Computed values

PBEsol on HSE06 geometries gives the Mg-C pair (Mg_Zr–C_O) in baddeleyite (ZrO2) (charge -1, spin 1/2, on the O site with 3 Zr at a mean 2.09 Å, about C1 symmetry, nucleus: Zr with 6 O at 2.05 to 2.29 Å and 1 C at 2.61 Å, 2.61 Å from the atom with the most spin) (remark: this charge is never the stable one; the sign means little, as η is near 1) a ⁹¹Zr quadrupole coupling constant CQ of -50.5 MHz.